| crystal | space group | case | theory | remark | three-axis average of the transverse orbital MR at a field-mean free path product of 100 T nm [%] | three-axis average of the transverse orbital MR at a field-mean free path product of 1000 T nm [%] | three-axis-averaged longitudinal orbital magnetoresistance at Bλ = 100 T·nm [%] | three-axis-averaged longitudinal orbital magnetoresistance at Bλ = 1000 T·nm [%] |
|---|---|---|---|---|---|---|---|---|
| Li2Ga intermetallic | Cmcm | r2SCAN structure, axes c < a < b | LAK + Boltzmann transport with a constant mean free path | not checked against measurements | 1.2 | 23 | 0.22 | 7.0 |
| TaNi2 intermetallic | I4/mmm | r2SCAN structure | LAK + Boltzmann transport with a constant mean free path | not checked against measurements; the lattice has imaginary phonons at 295 K in one or more functionals | 0.26 | 16 | 0.13 | 7.8 |